- potassium cadmium trichloride in Pnma: r2SCAN+rVV10 and r2SCAN electron Frohlich coupling 2.94, electron polaron binding 77 meV, electron polaron mass 0.79 m_e, mean longitudinal polar phonon 25 meV
- SrCd2P2 in P-3m1: DFT (r2SCAN) electron Frohlich coupling 0.368, electron polaron binding 12 meV, electron polaron mass 0.14 m_e, hole Frohlich coupling 0.605, hole polaron binding 20 meV, hole polaron mass 0.42 m_e
- phosgenite-type lead bromocarbonate: DFT (r2SCAN) electron Frohlich coupling 3.52, electron polaron binding 86 meV, electron polaron mass 1.1 m_e, hole Frohlich coupling 5.67, mean longitudinal polar phonon 23 meV
- Rb3ZnBr5 (rubidium zinc bromide) in Pnma: r2SCAN+rVV10 and r2SCAN electron Frohlich coupling 3.72, electron polaron binding 55 meV, electron polaron mass 0.86 m_e, hole Frohlich coupling 9.69, mean longitudinal polar phonon 14 meV
- SrAuO2 (strontium gold oxide) in C2/m: DFT (r2SCAN) electron Frohlich coupling 1.86, electron polaron binding 63 meV, electron polaron mass 0.88 m_e, mean longitudinal polar phonon 33 meV
- BCBF in Cm: DFT (r2SCAN) electron Frohlich coupling 3.98, electron polaron binding 179 meV, electron polaron mass 1.4 m_e, hole Frohlich coupling 9.68, mean longitudinal polar phonon 43 meV
- MgSnSb2 in I-42d: r2SCAN+rVV10 and r2SCAN electron Frohlich coupling 0.071, electron polaron binding 1.8 meV, electron polaron mass 0.078 m_e, hole Frohlich coupling 0.129, hole polaron binding 3.3 meV, mean longitudinal polar phonon 25 meV
- In2SiF6 in Fmmm: r2SCAN+rVV10 and r2SCAN electron Frohlich coupling 5.52, hole Frohlich coupling 5.63, mean longitudinal polar phonon 31 meV